HSE06-D3(BJ)//r²SCAN+rVV10 predicts that the reaction AcOH → C2H4O2* (in which the surface's Si-Si bond parts; AcOH = acetic acid) on H-capped silicon (100)-(2×1) surface, one H on each atom of the dimers (cell footprint 1.18 nm²) (remark: not checked against measurements) has a ΔEr for forming the adsorbed products from the non-interacting reactants, with the surface annealed of -0.61 eV.